derived from displacements and Berry phases for the dielectric response (r²SCAN+U) predicts that Ba₃Fe₂WO₉ [P6₃mc] has an average frequency of the IR-active modes of 149 cm^-1.

derived from displacements and Berry phases for the dielectric response (r²SCAN) predicts that Ca₃VO₆ [Cmc2₁] has an average frequency of the IR-active modes of 203 cm^-1.